Simulation summary

## TlCuHfS3 in Cmcm, No. 63, at a temperature of 300 K
r²SCAN results
cubic forces at classical thermal displacements percent of harmonic: 21
four phonon percent of heat carrying phonons scattering: 22
tunnelling percent of conductivity: 12

## BiNiIrO6 in P42nm, No. 102, at a temperature of 600 K
r2SCAN+U results
cubic forces at classical thermal displacements percent of harmonic: 19
four phonon percent of heat carrying phonons scattering: 9
tunnelling percent of conductivity: 7

## Bi2AlCrO6 in R3, No. 146, at a temperature of 300 K
r2SCAN+U results
cubic forces at classical thermal displacements percent of harmonic: 14
four phonon percent of heat carrying phonons scattering: 15
tunnelling percent of conductivity: 12

## SrAu2S4 in I41/a, No. 88, at a temperature of 600 K
r²SCAN results
cubic forces at classical thermal displacements percent of harmonic: 24
four phonon percent of heat carrying phonons scattering: 14
tunnelling percent of conductivity: 4

## mullite-type NdMn2O5, at a temperature of 300 K
r2SCAN+U results
cubic forces at classical thermal displacements percent of harmonic: 14
four phonon percent of heat carrying phonons scattering: 3
tunnelling percent of conductivity: 3

## Ba2ZnSb2 in Cmc21, No. 36, at a temperature of 300 K
r2SCAN+rVV10 results
cubic forces at classical thermal displacements percent of harmonic: 20
four phonon percent of heat carrying phonons scattering: 9
tunnelling percent of conductivity: 17

## AgCu2TaSe4 in P-42m, No. 111, at a temperature of 300 K
r2SCAN+rVV10 results
cubic forces at classical thermal displacements percent of harmonic: 20
four phonon percent of heat carrying phonons scattering: 20
tunnelling percent of conductivity: 1

## CsHoZnSe3 in Cmcm, No. 63, at a temperature of 600 K
r2SCAN+rVV10 results
cubic forces at classical thermal displacements percent of harmonic: 29
four phonon percent of heat carrying phonons scattering: 22
tunnelling percent of conductivity: 14

## TlGdS2 in R-3m, at 300 K
r2SCAN+rVV10 results
cubic forces at classical thermal displacements percent of harmonic: 20
four phonon percent of heat carrying phonons scattering: 19
tunnelling percent of conductivity: 4

## Ba2P2TeO9 in P-1, No. 2, at a temperature of 300 K
r²SCAN results
cubic forces at classical thermal displacements percent of harmonic: 13
four phonon percent of heat carrying phonons scattering: 26
tunnelling percent of conductivity: 19

## Rb4SnO4 in P-1, No. 2, at a temperature of 300 K
r²SCAN results
cubic forces at classical thermal displacements percent of harmonic: 23
four phonon percent of heat carrying phonons scattering: 15
tunnelling percent of conductivity: 36

## W2SeS3 in P-6m2, No. 187, at a temperature of 600 K
r2SCAN+rVV10 results
cubic forces at classical thermal displacements percent of harmonic: 16
four phonon percent of heat carrying phonons scattering: 9
tunnelling percent of conductivity: 0.00

## La2ScAlS6 in P21/c, No. 14, at a temperature of 600 K
r²SCAN results
cubic forces at classical thermal displacements percent of harmonic: 25
four phonon percent of heat carrying phonons scattering: 12
tunnelling percent of conductivity: 33

## MnAl2TeO8 in Cmmm, No. 65, at a temperature of 600 K
r2SCAN+U results
cubic forces at classical thermal displacements percent of harmonic: 16
four phonon percent of heat carrying phonons scattering: 6
tunnelling percent of conductivity: 4

## Li3Fe2(PO4)3 in R-3, No. 148, at a temperature of 300 K
r2SCAN+U results
cubic forces at classical thermal displacements percent of harmonic: 14
four phonon percent of heat carrying phonons scattering: 14
tunnelling percent of conductivity: 24

## Li2In2SiS6 in Cc, at 300 K
r²SCAN results
cubic forces at classical thermal displacements percent of harmonic: 18
four phonon percent of heat carrying phonons scattering: 10
tunnelling percent of conductivity: 8

## BaLaAgS3 in Pnma, No. 62, at a temperature of 300 K
r2SCAN+rVV10 results
cubic forces at classical thermal displacements percent of harmonic: 21
four phonon percent of heat carrying phonons scattering: 10
tunnelling percent of conductivity: 8

## Mg2CoV2O8 in Cmce, No. 64, at a temperature of 600 K
r2SCAN+U results
cubic forces at classical thermal displacements percent of harmonic: 21
four phonon percent of heat carrying phonons scattering: 8
tunnelling percent of conductivity: 19

## Ba4Zr3O10 in I4/mmm, No. 139, at a temperature of 300 K
r²SCAN results
cubic forces at classical thermal displacements percent of harmonic: 15
four phonon percent of heat carrying phonons scattering: 21
tunnelling percent of conductivity: 18

## Cu2ScAlO4 in P-3m1, No. 164, at a temperature of 600 K
r²SCAN results
cubic forces at classical thermal displacements percent of harmonic: 23
four phonon percent of heat carrying phonons scattering: 19
tunnelling percent of conductivity: 6

## Sr2ScF7 in P21/c, No. 14, at a temperature of 300 K
r²SCAN results
cubic forces at classical thermal displacements percent of harmonic: 18
four phonon percent of heat carrying phonons scattering: 9
tunnelling percent of conductivity: 34

## CaMg2Ti2O7 in Cmc21, No. 36, at a temperature of 600 K
r²SCAN results
cubic forces at classical thermal displacements percent of harmonic: 20
four phonon percent of heat carrying phonons scattering: 16
tunnelling percent of conductivity: 53

## CuBSe2 in Pna21, No. 33, at a temperature of 600 K
r²SCAN results
cubic forces at classical thermal displacements percent of harmonic: 23
four phonon percent of heat carrying phonons scattering: 11
tunnelling percent of conductivity: 8

## CdTe, at a temperature of 300 K
r2SCAN+rVV10 results
cubic forces at classical thermal displacements percent of harmonic: 25
four phonon percent of heat carrying phonons scattering: 35
tunnelling percent of conductivity: 2